derived from HSE06, and from the study of a defect (r2SCAN, against HSE06's band edges, with one trapped carrier's self-interaction removed), and from the study of a defect (r2SCAN, against HSE06's band edges) gives H_{i} in BaSb2O6 (barium antimonate) (P-31m, no. 162) a ΔE_f(H⁺) for E_F at the donor level of hydrogen of 1.49 eV. derived from HSE06, and from the study of a defect (r2SCAN, against HSE06's band edges) gives interstitial H in Ba3SnO4 (Pmn21) a ΔE_f(H⁺) for E_F at the donor level of hydrogen of 0.50 eV. derived from HSE06, and from the study of a defect (r2SCAN, against HSE06's band edges, with one trapped carrier's self-interaction removed), and from the study of a defect (r2SCAN, against HSE06's band edges) gives H_{i} in AgTaP2O6(P2O7) (P212121, no. 19) a ΔE_f(H⁺) for E_F at the donor level of hydrogen of 1.13 eV.